Crystal & Symmetry & Case & Theory & Remark & Result \\
\hline
monoclinic hafnium dioxide & P21/c & Be-for-Hf substitution (Be_Hf), q = -2, Be displaced from the lattice site on relaxation, similar to a vacancy–interstitial complex & DFT-r2SCAN & - & on-site spring constant k_min of beryllium in the most compliant direction 8.4 eV/Å²; middle eigenvalue of the on-site force-constant matrix of Be 16.5 eV/Å²; on-site spring constant k_max of beryllium in the direction of greatest stiffness 26.1 eV/Å² \\
a-In–Ga–Zn–O with cation ratio In:Ga:Zn = 2:3:1 & - & Ga atom (bonded to 4 O at 1.81 to 1.87 Å), melt-quench model no. 1, without defects & DFT-r2SCAN & such values missed their lab check; a learned potential made the glass & ⁷¹Ga QCC (C_Q) 18.4 MHz; η (EFG) 0.52 \\
amorphous Al2O3 film surface with an areal OH density of 7.2/nm² & - & reaction CH3O3S* + H2 → MeSO3H + H* at a full inhibitor layer of methanesulfonic acid (bound by MeSO3H + OH* → CH3SO3* + H2O; 3.6 per nm²), cell footprint 1.11 nm² & ωB97M-V//r2SCAN+rVV10 & r2SCAN+rVV10 missed its lab check on layers' densities and losses; a lower path may exist; one patch of a glass that a learned potential made; the reference surface relaxed to a lower form; the slab has a lower form & activation barrier relative to the adsorbed state 2.21 eV; transition-state energy relative to the separated reactants 2.13 eV \\
gaseous GeFI & - & name: fluoroiodogermylene & ωB97M-V//ωB97X-D3(BJ) & not checked against measurements & IE_ad 9.27 eV; AEA 1.40 eV \\
Co & P63/mmc & interstitial O, ferromagnetic, under 1 bar each of H2O and H2, if no compound forms & PBEsol on rescaled RPBE geometries & the same calculation in RPBE missed its lab check on heats of solution & log10 of the oxygen solubility (atoms per host atom) at 100 °C -33.7; log10 of the oxygen solubility (atoms per host atom) at 400 °C -19.6; log10 of the oxygen solubility (atoms per host atom) at 800 °C -12.9 \\
am-SiO2 with a surface OH concentration of 4.1 per nm² & - & C atom (in C3H7ClSi; bonded to 2 H, C and Si) of the adsorbed product of the step O-H* + O-Si(nPr)Cl2* → (O)2Si(nPr)Cl* + HCl (earlier: Si(nPr)Cl3 binds at O-H and loses Cl as HCl), adsorbed at an areal density of 0.69/nm² & HSE06 ΔSCF on r2SCAN+rVV10 geometries & not checked against measurements; one small patch, and a learned potential made the glass; the surface is metastable, as it has a lower form; the product may have lower forms & core-level C 1s binding-energy shift (relative to C bonded to 2 H, C and Si in gaseous Si(nPr)Cl3) -0.40 eV \\
Al(110) + 2.2 Br/nm² (adsorbed on the bare surface) & - & simulation cell with a 0.90 nm² cross-section parallel to the surface & r2SCAN+rVV10 & - & no. of broken back bonds (whole cell) 0.0 \\
one Pb atom on freestanding graphene with a single C vacancy surrounded by 3 substitutional N atoms in place of its rim atoms & - & at the top of the penetration barrier & r2SCAN+rVV10 & - & atom-to-midplane distance of the sheet 0.63 angstrom; QTAIM charge of Pb 1.47 e; Hirshfeld moment on Pb 0.14 μB; spin moment of the whole cell (N↑ − N↓) 1 μB; nearest-neighbor Pb–C distance 2.08 angstrom; nearest-neighbor Pb–N distance 2.21 angstrom \\